Computed values

r2SCAN+D4 run on In4GaAs4Sb (#44), neutral gallium-on-indium antisite defect (site 1 of 4), 30-atom host supercell, chemical potentials taken from the elemental phases (remark: doubtful: it includes the strain energy of another functional's geometry) finished: formation energy = 0.00 eV